Simulation summary

- Hf7Re(P2O7)8 (P1): HSE calculated electronic band gap 3.70 eV
- Sc<sub>8</sub>PtIn<sub>23</sub> (P4/mmm, tetragonal): r²SCAN rigidity modulus 34 GPa, tensile modulus 89 GPa
- Hf<sub>3</sub>CoAl<sub>2</sub>C (Fd-3m, cubic): r²SCAN formation energy per atom -0.69 eV atom⁻¹
- Rh<sub>2</sub>SnBi (P-6m2, hexagonal): r²SCAN net spin moment 0.00 μB/atom
- SmZnGe (P63/mmc): r²SCAN formation energy per atom -0.80 eV atom⁻¹
- CaCuAs (P63/mmc): r²SCAN crystallographic density D<sub>x</sub> 4.98 g cm⁻³, energy relative to competing phases -87 meV/atom, E<sub>coh</sub> 3.90 eV atom⁻¹
- NiTe (R-3m, rhombohedral): r2SCAN+rVV10 calculated electronic band gap 0.00 eV
- Hf6OsBi2 (P-62m), (21-30) surface: r²SCAN specific surface energy 1.39 J/m^2